First-principles data

PET-OMat-S (machine-learned potential) run on SnSi₂Ge (P3m1, trigonal) finished: mean atomic volume = 25 Å³ per atom
DFT-r2SCAN run on NbW2Mo2 (I4mm) finished: mean density of states in a window of roughly ±0.4 eV centred on E_F = 0.407 states/eV per atom
DFT (LDA) run on Hf₃ZrN₄ (R3̄m, rhombohedral), (112̄0)-oriented surface, t_film = 4.8 Å (remark: doubtful: it includes the strain energy of another functional's geometry) finished: γ_surf = 3.4 J m-2
WC run on GaAl₄P₃As₂ (R3m, rhombohedral), (112̄0)-oriented surface, t_film = 7.9 Å finished: E_vac − E_VBM = 5.4 eV